Computed values

Sc3Se2S (space group Immm), +2% uniaxial strain along [001]
functional: r2SCAN meta-GGA
longest distance from Se to its first shell of neighbours: 2.868 Å
mean transverse strain: -0.580 %

Hf₅Cd (space group P4/mmm), ε_[100] = -1%, uniaxial
functional: TM
volume: 21.4 Å³ per atom

K₃F₂Br (space group Immm), ε_[100] = +4.5%, uniaxial
functional: r2SCAN meta-GGA
remark: without LO-TO splitting
top optical phonon: 235 cm⁻¹

La₃SbBiAs (space group C2/c)
functional: r2SCAN+SOC
remark: doubtful: it includes the strain energy of another functional's geometry
energy of mixing from La3SbAs2 and La3SbBi2 in the Immm structure: 15.25 meV/atom

Sr₂Ag₂AsPO₈ (space group Amm2)
functional: LAK
computed band gap: 2.27 eV

LiCuZn2 (space group Immm)
functional: HSE06 hybrid DFT
bulk modulus: 73 GPa

CrB₄ (space group Immm), +1.6% biaxial strain parallel to (001), zero out-of-plane strain
functional: PET-OMAD-S (machine-learned potential)
energy relative to the unstrained cell: 6.745 meV/atom
mean in-plane stress, positive in tension: 8.960 GPa

VTa₄MoC₆ (space group P-3m1)
functional: HSE06 hybrid DFT
energy of formation: -0.54 eV per atom

Mg2HgZnTe4 (space group Pmm2), +0.8% biaxial strain in the (100) plane
functional: DFT (PBEsol)
computed band gap: 0.88 eV

MgCd3Te4 (space group Pmm2)
functional: DFT (PBEsol)
lowest optical phonon at the zone centre (negative if imaginary): 32.47 cm⁻¹
mean lattice thermal conductivity at 300 K: 4.416 W/(m K)
mean lattice thermal conductivity at 300 K with a single isotope of each element: 4.485 W/(m K)

Zr₄PdHg (space group P4/mmm)
functional: TM
density of states within about 0.2 eV of the Fermi level: 0.782 states/eV per atom

Zr₂Ta₅NbO₁₂ (space group P1)
functional: DFT (PBEsol)
remark: doubtful
static permittivity: 14.8